Computed values

r2SCAN+rVV10 shifted to the HSE06 gap run on La2NaSe6U (R3) finished: theoretical optical absorption onset relative to Eg = 0.30 eV, threshold energy for direct absorption of 10 per micrometer = 2.78 eV, linear absorption coefficient (direct transitions, 589 nm) = 0.00 per μm, photovoltaic efficiency limit of a 0.5 μm film from direct optical transitions = 10.0 %
r2SCAN shifted to the HSE06 gap run on Ga3Ir (P4_2/mnm) finished: theoretical optical absorption onset relative to Eg = 0.32 eV, threshold energy for direct absorption of 10 per micrometer = 0.86 eV, linear absorption coefficient (direct transitions, 589 nm) = 21 per μm, photovoltaic efficiency limit of a 0.5 μm film from direct optical transitions = 0.8 %
r2SCAN+U shifted to the HSE06 gap run on BaCo4O7Y (Cmc2_1) finished: theoretical optical absorption onset relative to Eg = 0.03 eV, threshold energy for direct absorption of 10 per micrometer = 2.47 eV, linear absorption coefficient (direct transitions, 589 nm) = 0.00 per μm, photovoltaic efficiency limit of a 0.5 μm film from direct optical transitions = 17.6 %
r2SCAN shifted to the HSE06 gap run on Ca5Sn2P6 (Pbam) finished: theoretical optical absorption onset relative to Eg = 0.27 eV, threshold energy for direct absorption of 10 per micrometer = 2.29 eV, linear absorption coefficient (direct transitions, 589 nm) = 5.6 per μm, photovoltaic efficiency limit of a 0.5 μm film from direct optical transitions = 25.1 %
r2SCAN shifted to the HSE06 gap run on Zn2GaCr3Se8 (R-3m) finished: theoretical optical absorption onset relative to Eg = 0.19 eV, threshold energy for direct absorption of 10 per micrometer = 2.17 eV, linear absorption coefficient (direct transitions, 589 nm) = 5.5 per μm, photovoltaic efficiency limit of a 0.5 μm film from direct optical transitions = 25.4 %
r2SCAN+rVV10 shifted to the HSE06 gap run on BrCl2ScY (C2/m) finished: theoretical optical absorption onset relative to Eg = 0.20 eV, threshold energy for direct absorption of 10 per micrometer = 1.40 eV, linear absorption coefficient (direct transitions, 589 nm) = 34 per μm, photovoltaic efficiency limit of a 0.5 μm film from direct optical transitions = 27.3 %
r2SCAN+rVV10 shifted to the HSE06 gap run on Na7In3Se8 (P-1) finished: theoretical optical absorption onset relative to Eg = 0.14 eV, threshold energy for direct absorption of 10 per micrometer = 3.29 eV, linear absorption coefficient (direct transitions, 589 nm) = 0.17 per μm, photovoltaic efficiency limit of a 0.5 μm film from direct optical transitions = 17.1 %
r2SCAN+rVV10 shifted to the HSE06 gap run on AsGeRb (R3m) finished: theoretical optical absorption onset relative to Eg = 0.07 eV, threshold energy for direct absorption of 10 per micrometer = 1.94 eV, linear absorption coefficient (direct transitions, 589 nm) = 13 per μm, photovoltaic efficiency limit of a 0.5 μm film from direct optical transitions = 19.6 %
r2SCAN+rVV10 shifted to the HSE06 gap run on AgLiSe2Tl2 (Ibam) finished: theoretical optical absorption onset relative to Eg = 0.70 eV, threshold energy for direct absorption of 10 per micrometer = 2.06 eV, linear absorption coefficient (direct transitions, 589 nm) = 14 per μm, photovoltaic efficiency limit of a 0.5 μm film from direct optical transitions = 15.8 %
r2SCAN shifted to the HSE06 gap+SOC run on Bi2Cs2Hf (Ibam) finished: theoretical optical absorption onset relative to Eg = 0.21 eV, threshold energy for direct absorption of 10 per micrometer = 1.13 eV, linear absorption coefficient (direct transitions, 589 nm) = 13 per μm, photovoltaic efficiency limit of a 0.5 μm film from direct optical transitions = 14.7 %
r2SCAN+rVV10 shifted to the HSE06 gap run on N2Te3Y4 (P2_1/c) finished: theoretical optical absorption onset relative to Eg = 0.35 eV, threshold energy for direct absorption of 10 per micrometer = 3.05 eV, linear absorption coefficient (direct transitions, 589 nm) = 0.00 per μm, photovoltaic efficiency limit of a 0.5 μm film from direct optical transitions = 9.2 %
r2SCAN+rVV10 shifted to the HSE06 gap run on AgBSe2 (C2/c) finished: theoretical optical absorption onset relative to Eg = 0.41 eV, threshold energy for direct absorption of 10 per micrometer = 2.82 eV, linear absorption coefficient (direct transitions, 589 nm) = 0.00 per μm, photovoltaic efficiency limit of a 0.5 μm film from direct optical transitions = 12.5 %
r2SCAN+rVV10 shifted to the HSE06 gap run on CsI4Tl (P2_1/c) finished: theoretical optical absorption onset relative to Eg = 0.16 eV, threshold energy for direct absorption of 10 per micrometer = 2.55 eV, linear absorption coefficient (direct transitions, 589 nm) = 0.42 per μm, photovoltaic efficiency limit of a 0.5 μm film from direct optical transitions = 18.6 %
r2SCAN shifted to the HSE06 gap run on K2Ni3Se4 (Fddd) finished: theoretical optical absorption onset relative to Eg = 0.44 eV, threshold energy for direct absorption of 10 per micrometer = 2.49 eV, linear absorption coefficient (direct transitions, 589 nm) = 0.97 per μm, photovoltaic efficiency limit of a 0.5 μm film from direct optical transitions = 16.7 %
r2SCAN shifted to the HSE06 gap run on AlCa3P3 (P2_1/c) finished: theoretical optical absorption onset relative to Eg = 0.43 eV, threshold energy for direct absorption of 10 per micrometer = 2.72 eV, linear absorption coefficient (direct transitions, 589 nm) = 0.00 per μm, photovoltaic efficiency limit of a 0.5 μm film from direct optical transitions = 8.5 %
r2SCAN shifted to the HSE06 gap run on Ba2H6LiTc (P-3m1) finished: theoretical optical absorption onset relative to Eg = 0.26 eV, threshold energy for direct absorption of 10 per micrometer = 2.93 eV, linear absorption coefficient (direct transitions, 589 nm) = 0.00 per μm, photovoltaic efficiency limit of a 0.5 μm film from direct optical transitions = 7.2 %
r2SCAN+rVV10 shifted to the HSE06 gap run on SeSn (I4/m) finished: theoretical optical absorption onset relative to Eg = 0.41 eV, threshold energy for direct absorption of 10 per micrometer = 2.10 eV, linear absorption coefficient (direct transitions, 589 nm) = 10 per μm, photovoltaic efficiency limit of a 0.5 μm film from direct optical transitions = 20.1 %
r2SCAN shifted to the HSE06 gap run on AuGe4Rb3 (Pmmn) finished: theoretical optical absorption onset relative to Eg = 0.20 eV, threshold energy for direct absorption of 10 per micrometer = 1.58 eV
r2SCAN+rVV10 shifted to the HSE06 gap run on AuBaLiSe2 (Cmme) finished: theoretical optical absorption onset relative to Eg = 0.26 eV, threshold energy for direct absorption of 10 per micrometer = 3.05 eV, linear absorption coefficient (direct transitions, 589 nm) = 1.9 per μm, photovoltaic efficiency limit of a 0.5 μm film from direct optical transitions = 18.9 %
r2SCAN shifted to the HSE06 gap run on F8NpRb2Tl (I-4m2) finished: theoretical optical absorption onset relative to Eg = 0.03 eV, threshold energy for direct absorption of 10 per micrometer = 3.10 eV, linear absorption coefficient (direct transitions, 589 nm) = 0.00 per μm, photovoltaic efficiency limit of a 0.5 μm film from direct optical transitions = 9.5 %
r2SCAN+U shifted to the HSE06 gap run on NbO4V (P2_1/c) finished: theoretical optical absorption onset relative to Eg = 0.03 eV, threshold energy for direct absorption of 10 per micrometer = 2.76 eV, linear absorption coefficient (direct transitions, 589 nm) = 0.00 per μm, photovoltaic efficiency limit of a 0.5 μm film from direct optical transitions = 9.8 %
r2SCAN shifted to the HSE06 gap run on CsCu2Sc3Se6 (C2/m) finished: theoretical optical absorption onset relative to Eg = 0.47 eV, threshold energy for direct absorption of 10 per micrometer = 2.41 eV, linear absorption coefficient (direct transitions, 589 nm) = 4.7 per μm, photovoltaic efficiency limit of a 0.5 μm film from direct optical transitions = 17.6 %
r2SCAN+U shifted to the HSE06 gap run on AmFe2O9Ra3 (P-3m1) finished: theoretical optical absorption onset relative to Eg = 0.00 eV, threshold energy for direct absorption of 10 per micrometer = 1.89 eV, linear absorption coefficient (direct transitions, 589 nm) = 1.5 per μm, photovoltaic efficiency limit of a 0.5 μm film from direct optical transitions = 23.9 %
r2SCAN shifted to the HSE06 gap run on AgAsO6W (P-31c) finished: theoretical optical absorption onset relative to Eg = 0.25 eV, threshold energy for direct absorption of 10 per micrometer = 3.05 eV, linear absorption coefficient (direct transitions, 589 nm) = 1.6 per μm, photovoltaic efficiency limit of a 0.5 μm film from direct optical transitions = 20.0 %